Calculated properties

[r2SCAN+rVV10] Y10IrSb5 in Pmc21, 121Sb Mössbauer spectrum: site-averaged isomer shift δ_IS (rel. to InSb) = 1.75 mm/s
[r2SCAN meta-GGA] calcium nickel antimonide Ca2Ni5Sb3 in Cmc21, Mössbauer hyperfine parameters of 121Sb: site-averaged isomer shift δ_IS (rel. to InSb) = 2.25 mm/s
[r2SCAN+rVV10] RbSb in P21/c, 121Sb Mössbauer spectrum: site-averaged isomer shift δ_IS (rel. to InSb) = -0.42 mm/s
[r2SCAN+rVV10] barium silver tin antimonide Ba2Ag3SnSb4 in P-4m2, Mössbauer hyperfine parameters of 121Sb: site-averaged isomer shift δ_IS (rel. to InSb) = -0.56 mm/s
[r2SCAN+rVV10] calcium zinc antimonide Ca3Zn2Sb4 in C2/m, Mössbauer hyperfine parameters of 121Sb: site-averaged isomer shift δ_IS (rel. to InSb) = 0.62 mm/s
[r2SCAN+rVV10] Sr2SnSb4 in P-4m2, 121Sb Mössbauer spectrum: site-averaged isomer shift δ_IS (rel. to InSb) = -0.69 mm/s
[r2SCAN meta-GGA] CaSb3F15 in P212121, 121Sb Mössbauer spectrum: site-averaged isomer shift δ_IS (rel. to InSb) = 4.81 mm/s
[r2SCAN meta-GGA] Rh4Ba2Sb3As in P-4m2, Mössbauer hyperfine parameters of 121Sb: site-averaged isomer shift δ_IS (rel. to InSb) = 1.16 mm/s
[r2SCAN meta-GGA] lanthanum rhodium palladium antimonide LaRhPdSb2 in P4/nmm, Mössbauer hyperfine parameters of 121Sb: site-averaged isomer shift δ_IS (rel. to InSb) = 1.59 mm/s
[r2SCAN meta-GGA] lanthanum nickel gold antimonide La2Ni3AuSb4 in P-4m2, Mössbauer hyperfine parameters of 121Sb: site-averaged isomer shift δ_IS (rel. to InSb) = 1.06 mm/s
[r2SCAN meta-GGA] lanthanum palladium antimonide LaPd6Sb3 in P1, Mössbauer hyperfine parameters of 121Sb: site-averaged isomer shift δ_IS (rel. to InSb) = 0.25 mm/s
[r2SCAN+rVV10] Sn5Tl4Sb8Se24 in C2/m, Mössbauer hyperfine parameters of 121Sb: site-averaged isomer shift δ_IS (rel. to InSb) = -6.35 mm/s